Compound & Symmetry & Case & Method & Remark & Result \\
\hline
gallium arsenide & - & pair made of a substitutional tin impurity at the gallium site and a vacant gallium site, charge -2, atom: As with 3 Ga at 2.41 to 2.43 Å, 2.2 Å from the defect & HSE06 ΔSCF on r2SCAN geometries & such values missed their lab check; one k-point can split like atoms by about 0.3 eV & core-level As 3d binding-energy shift (relative to the perfect crystal) -1.14 eV \\
overlayer of Al$_2$O$_3$ on (001)-oriented GaAs terminated by arsenic atoms & - & As atom (bonded to 2 Ga at 2.49 to 2.54 Å and 1 As at 2.53 Å; 0.8 Å into the GaAs from the interface) in a stack & r2SCAN ΔSCF on HSE06 geometries & atoms' shifts narrowly missed their lab check; one small model of the interface & core-level As 3d binding-energy shift (relative to the mean line inside the GaAs) 0.19 eV \\
baddeleyite-type hafnium oxide & - & substitutional arsenic impurity at the oxygen site, charge +1, on the O site with 3 Hf at 2.04 to 2.14 Å, atom: As with 2 O at 1.98 to 2.49 Å and 3 Hf at 2.50 to 2.61 Å, part of the defect & PBEsol ΔSCF on r2SCAN geometries & such values missed their lab check & core-level As 3d binding-energy shift (relative to As on Hf's site at charge +1) -3.73 eV \\
beta-silicon nitride & P6$_3$/m & substitutional arsenic impurity at the nitrogen site, charge +2, on the N site with 3 Si at 1.73 Å, atom: As with 1 N at 2.05 Å and 3 Si at 2.24 Å, part of the defect & r2SCAN ΔSCF & such values missed their lab check & core-level As 3d binding-energy shift (relative to As on Si's site at charge +1) -2.15 eV; initial-state part of the As 3d shift (relative to As on Si's site at charge +1) -2.17 eV; final-state (screening) part of the As 3d shift (relative to As on Si's site at charge +1) 0.02 eV \\
CuAu-I ordered InGaAs2 & P-4m2 & Cu on Ga's site, In and Ga in alternate (001) planes (the real alloy is mostly random), charge -2, atom: As with 1 Cu at 2.39 Å, 1 Ga at 2.44 Å and 2 In at 2.59 Å, 2.4 Å from the defect & PBEsol ΔSCF on r2SCAN geometries & such values missed their lab check; one k-point can split like atoms by about 0.3 eV & core-level As 3d binding-energy shift (relative to the perfect crystal) -0.73 eV \\
4H-silicon carbide & P6$_3$mc & pair made of a substitutional arsenic impurity at the silicon site and a vacant carbon site, 4H polytype, charge +1, on the C site with 4 Si at 1.88 to 1.90 Å and the Si site with 4 C at 1.89 to 1.90 Å, atom: As with 3 C at 1.97 Å, part of the defect & r2SCAN ΔSCF & such values missed their lab check & core-level As 3d binding-energy shift (relative to As on Si's site at charge +1) -1.53 eV; initial-state part of the As 3d shift (relative to As on Si's site at charge +1) -1.56 eV; final-state (screening) part of the As 3d shift (relative to As on Si's site at charge +1) 0.03 eV \\
cubic boron arsenide & - & substitutional antimony impurity at the boron site, charge +2, atom: As with 3 B at 2.05 Å and 1 Sb at 2.46 Å, 2.5 Å from the defect & PBEsol ΔSCF on r2SCAN geometries & such values missed their lab check & core-level As 3d binding-energy shift (relative to the perfect crystal) 1.22 eV \\
In$_{0.5}$Al$_{0.5}$As coherently grown on (001)-oriented In$_{0.5}$Ga$_{0.5}$As & - & As atom (bonded to 2 Al at 2.48 Å and 2 In at 2.62 Å; 8.1 Å into the In0.5Al0.5As from the interface) in a stack & r2SCAN ΔSCF on HSE06 geometries & atoms' shifts narrowly missed their lab check; one small model of the interface; the alloy is an ordered stand-in; includes this model's interface dipole & core-level As 3d binding-energy shift (relative to the mean line inside the In0.5Ga0.5As) -0.04 eV \\